Computed values

With DFT-r2SCAN, we obtain for LaRuIrP2 in P4/nmm an electric field gradient (EFG) V_zz at ruthenium nuclei of 0.74 ×10²¹ V/m².
With DFT-r2SCAN, we obtain for Sr2AuZn2 in Amm2 an electric field gradient (EFG) V_zz at gold nuclei of 26.5 ×10²¹ V/m², an electric field gradient asymmetry η at the gold nucleus of 0.57, a magnitude of the Au quadrupole coupling constant of 351 MHz and a highest Au NQR frequency of 185 MHz.
Calculations on CaIr in P6_3/mmc with DFT-r2SCAN yield an electric field gradient (EFG) V_zz at iridium nuclei of 20.8 ×10²¹ V/m² and an electric field gradient asymmetry η at the iridium nucleus of 0.00.
With DFT-r2SCAN, we obtain for Y2IrAuIn4 in Amm2 an electric field gradient (EFG) V_zz at iridium nuclei of 12.3 ×10²¹ V/m², an electric field gradient asymmetry η at the iridium nucleus of 0.00, a magnitude of the Ir quadrupole coupling constant of 243 MHz, a highest Ir NQR frequency of 121 MHz, an electric field gradient (EFG) V_zz at gold nuclei of 13.7 ×10²¹ V/m² and an electric field gradient asymmetry η at the gold nucleus of 0.54.
Calculations on Ag5Au4Zn4 in I4/m with DFT-r2SCAN yield an electric field gradient (EFG) V_zz at gold nuclei of 4.02 ×10²¹ V/m², an electric field gradient asymmetry η at the gold nucleus of 0.21, a magnitude of the Au quadrupole coupling constant of 53.2 MHz and a highest Au NQR frequency of 26.8 MHz.
Calculations on Au2GaBr6 in C2/c with r²SCAN+rVV10 yield an electric field gradient (EFG) V_zz at gold nuclei of -18.9 ×10²¹ V/m², an electric field gradient asymmetry η at the gold nucleus of 0.25, a magnitude of the Au quadrupole coupling constant of 250 MHz and a highest Au NQR frequency of 127 MHz.
With DFT-r2SCAN, we obtain for RhIr2Pt6 in Fmmm an electric field gradient (EFG) V_zz at iridium nuclei of -2.23 ×10²¹ V/m², an electric field gradient asymmetry η at the iridium nucleus of 0.35, a magnitude of the Ir quadrupole coupling constant of 44.1 MHz and a highest Ir NQR frequency of 22.5 MHz.
With DFT-r2SCAN, we obtain for Mg6IrGa2 in P-62m an electric field gradient (EFG) V_zz at iridium nuclei of -1.48 ×10²¹ V/m², an electric field gradient asymmetry η at the iridium nucleus of 0.00, a magnitude of the Ir quadrupole coupling constant of 29.1 MHz and a highest Ir NQR frequency of 14.6 MHz.